DFT results

Task: estimate the HISS result for a-In-Ga-Zn-O (In:Ga:Zn = 4:2:3) containing an H_i defect (simulation cell of 168 atoms, sample ID 6) (remark: a learned potential made the glass; the activation energy is too high, to judge by measurements; the highest saddle's energy is only estimated).
Answer: effective long-range hopping barrier with the deepest site as energy zero, charge +1 1.17 eV

Task: estimate the r2SCAN with HSE06 band edges result for an interstitial Fe atom (Fe(i)) in zinc-blende GaAs (optimal growth conditions for doping, Fe at 0 eV on a chemical-potential scale where the pure element is 0) (remark: a lower state may be missing; not checked against measurements).
Answer: defect formation energy at the valence band maximum (q = +2) 1.59 eV, defect formation energy at the valence band maximum (q = +1) 1.73 eV, defect formation energy at the valence band maximum (q = 0) 2.75 eV, defect formation energy at the valence band maximum (q = -1) 5.02 eV and defect formation enthalpy with the Fermi energy at midgap 2.40 eV

Q: What does r2SCAN with HSE06 band edges give for Nb substituting for Y (NbY) in cubic Y2O3 (space group Ia-3) (8a site, CN = 6 (O), d_avg = 2.28 Å)?
A: The ZPL for capture of a valence-band hole (initial charge state +1) is 3.69 eV, the lattice reorganization energy λ (h⁺ capture, initial q = +1) is 1.06 eV, the mean phonon energy E_ph for capture of a hole by the +1 charge state is 67 meV, the S (Huang–Rhys, lower bound) for h⁺ capture at q = +1 is 15.8, the ΔE_b (classical, nonradiative hole capture, q = +1) is 1.63 eV and the photoluminescence linewidth at room temperature for recombination of a valence-band hole with the defect in charge state +1 is 0.68 eV.

Q: What does detailed balance with unit sticking on RPBE//rev-vdW-DF2 give for the MoOBr3 adsorbate on Mo(111) (remark: the same calculation in rev-vdW-DF2 missed its lab check on binding energies; some starts fell apart, so it may be short-lived)?
A: The lg(k_des/s⁻¹) at T = 200 °C is -20.9, the lg(k_des/s⁻¹) at T = 300 °C is -14.0 and the lg(k_des/s⁻¹) at T = 400 °C is -9.2.

Q: What does transition-state theory on r2SCAN+rVV10 give for the reaction [C4H9S]* + HfCp(NMe2)3 → NMe2* + [C4H9S]Hf(C5H5)(NMe2)2 (HfCp(NMe2)3 = (cyclopentadienyl)tris(dimethylamido)hafnium) at a full inhibitor layer of butanethiol (bound by BuSH → C4H9S* + ½ H2; 5.7 per nm²), less one molecule per cell, on bare (0001) face of ruthenium (lateral cell area 1.57 nm², under 10 Pa of gas) (remark: not checked against measurements; from a constrained structure, not a true saddle; the final products' energy is unknown; with estimated vibrations)?
A: The log10 of the net turnover frequency in s⁻¹ at 150 °C, neglecting competing reactions is -57.1, the log10 of the net turnover frequency in s⁻¹ at 250 °C, neglecting competing reactions is -47.5 and the log10 of the net turnover frequency in s⁻¹ at 350 °C, neglecting competing reactions is -41.0.

Q: What does ωB97M-V//ωB97X-D3(BJ) give for the gas-phase dissociative ionization e⁻ + nacnac → CH3NC(CH3)CHC(CH3)NCH2⁺ + H + 2 e⁻ (parent molecule: the neutral radical of the N,N'-dimethyl-2,4-pentanediiminato ligand) (remark: not checked against measurements)?
A: The thermochemical threshold at 0 K is 9.50 eV.

Task: estimate the r2SCAN result for Cu substituting for Al at the Σ9 (221)[1-10] symmetric tilt grain boundary in CsCl-type NiAl (most stable site, solute coverage of 1 atom per 0.74 nm²).
Answer: r_min(Cu–Ni) measured from the solute 2.43 Å, r_min(Cu–Al) measured from the solute 2.48 Å, Bader charge of the Cu solute -0.34 e and Cu solute Voronoi volume 12.7 Å3

Task: estimate the B2GP-PLYP-D3(BJ)//ωB97X-D3(BJ) result for the gas-phase dissociation α-terpinene → C10H15 (SMILES C[C](C)C1=CC=C(C)CC1) + H (parent molecule: 1-isopropyl-4-methyl-1,3-cyclohexadiene) (remark: not checked against measurements; spin-contaminated).
Answer: BDE at 0 K 3.29 eV

Q: What does r2SCAN+rVV10 give for a gain peak (mostly the symmetric C-H stretch of CH3 bonded to Si; the lower in wavenumber of 2 such) in the infrared difference spectrum (after less before, reacting groups only, field normal to the surface, 20 cm-1 line width) of the step O-H* + SiMe3(NMe2) → O-SiMe3* + HNMe2 on hydroxylated cubic bixbyite In2O3(111) at a bridging OH coverage of 3.4 per nm² (slab model with a cell area of 1.8 nm²) (remark: such values missed their lab check in r2SCAN+rVV10; noisy force constants; the product may have lower forms)?
A: The harmonic normal-mode frequency is 2966 1/cm.

Q: What does rev-vdW-DF2//r2SCAN+rVV10 give for the reaction tBuCOOH → O2CtBu* + H* (by O-H scission, with the H going to the surface's N; tBuCOOH = pivalic acid) on clean (100) surface of TiN (1.16 nm² periodic slab model) (remark: not checked against measurements)?
A: The ΔE_rxn (separated reactants → adsorbed products) is -1.69 eV.

Q: What does r2SCAN+rVV10 give for the reaction CH3* + H* → CH4(g) (recombinative desorption) at neighbouring atoms of two dimers in one row (Si-CH3 and Ge-H) on clean Si(001)-(2×1) apart from the reaction site (2.36 nm² simulation cell) (remark: not checked against measurements)?
A: The E_rxn to fully separated products is 1.32 eV, the E_rxn, adsorbed final state, no desorption is 1.15 eV and the product desorption energy is 0.16 eV.

Task: estimate the PW6B95-D3(BJ)//ωB97X-D3(BJ) result for gaseous RhHCl2.
Answer: ΔE(triplet → singlet) 12.0 kJ mol⁻¹

Q: What does PBE0-D3(BJ) give for the gas-phase reaction MgCp2(thf) → MgCp2 + THF (thf: tetrahydrofuran) (remark: not checked against measurements)?
A: The bond dissociation enthalpy at 298 K is 26.8 kJ mol⁻¹ and the reaction entropy at 298 K and 1 bar is 151 J/(mol K).

Task: estimate the r2SCAN with semicore states result for a Ga atom (bonded to 5 O at 1.87 to 2.07 Å) in amorphous InGaZnO4 quenched at 3 K/ps (pristine, quenched model 4) (remark: such values missed their lab check; a learned potential made the glass).
Answer: ⁷¹Ga quadrupole coupling constant (C_Q) 9.3 MHz

Q: What does ωB97X-D3(BJ) give for gaseous IrClBr3⁺ (singlet, cation of: tribromochloroiridium)?
A: The Ir–Cl interatomic distance is 2.144 Å, the centre-to-ligand Ir–Br distance is 2.280 Å, the smallest Br–Ir–Br valence angle is 106 degrees, the maximum bond angle θ(Br-Ir-Br) is 107 degrees and the Br–Ir–Cl angle is 112 degrees.

Task: estimate the PBEsol on r2SCAN geometries result for the intrinsic (111) fault in a sphalerite-structure Ga0.25Al0.75Sb random alloy (in the absence of segregation) (remark: the same calculation in r2SCAN missed its lab check).
Answer: stacking-fault energy γ_SF 25.7 mJ/m²